First-principles data

rev-vdW-DF2 gives the surface reaction BF* + H* → HF* + B* on the Rh(100) surface a breaking B-F bond distance at the TS of 1.69 angstrom, a F-H separation at the saddle point for the nascent bond of 1.10 angstrom, an imaginary frequency of the transition state (magnitude, rigid slab) of 789 cm-1, a net adsorbate charge at the transition state from Bader analysis of 0.28 e and an E_ZPE(TS) − E_ZPE(IS) of -0.05 eV.